{"compound": "As1 Rb2 Sb1 Zn2", "space_group": "P-6m2, hexagonal", "method": "r2SCAN+rVV10", "quadrupole coupling size (Sb) [MHz]": 63.8, "highest NQR line (Sb) [MHz]": 19.1, "field gradient Vzz (As) [×10²¹ V/m²]": -11.9, "field gradient's asymmetry (As)": 0.00, "quadrupole coupling size (As) [MHz]": 89.5, "highest NQR line (As) [MHz]": 44.7}
{"compound": "B4 Nb1 Ni2", "space_group": "Immm, orthorhombic", "method": "DFT-r2SCAN", "quadrupole coupling size (Ni) [MHz]": 13.4, "highest NQR line (Ni) [MHz]": 7.47}
{"compound": "Cd1 Cu2 S2 Se2 Si1", "space_group": "C2, monoclinic", "method": "DFT-r2SCAN", "quadrupole coupling size (S) [MHz]": 15.7, "highest NQR line (S) [MHz]": 7.94}
{"compound": "Al2 Ga1 Ni2", "space_group": "P-3m1, trigonal", "method": "DFT-r2SCAN", "quadrupole coupling size (Al) [MHz]": 8.87, "highest NQR line (Al) [MHz]": 2.66}
{"compound": "Br2 H1 Sc1", "space_group": "P63/mmc, hexagonal", "method": "r2SCAN+rVV10", "quadrupole coupling size (H) [MHz]": 0.035, "highest NQR line (H) [MHz]": 0.026, "field gradient Vzz (Br) [×10²¹ V/m²]": 6.15, "field gradient's asymmetry (Br)": 0.00, "quadrupole coupling size (Br) [MHz]": 45.9, "highest NQR line (Br) [MHz]": 23.0}
{"compound": "Cs3 Cu1 F9 Na2", "space_group": "P-3m1, trigonal", "method": "DFT-r2SCAN", "quadrupole coupling size (Cu) [MHz]": 3.41, "highest NQR line (Cu) [MHz]": 1.71}
{"compound": "As3 La2 Pd6", "space_group": "P-62m, hexagonal", "method": "DFT-r2SCAN", "quadrupole coupling size (As) [MHz]": 18.3, "highest NQR line (As) [MHz]": 9.89}
{"compound": "Bi3 K3 Mn1 Se8", "space_group": "R-3m, rhombohedral", "method": "r2SCAN+rVV10", "quadrupole coupling size (Bi) [MHz]": 48.5, "highest NQR line (Bi) [MHz]": 8.05, "field gradient Vzz (Mn) [×10²¹ V/m²]": 0.33, "field gradient's asymmetry (Mn)": 0.08, "quadrupole coupling size (Mn) [MHz]": 2.61, "highest NQR line (Mn) [MHz]": 0.783}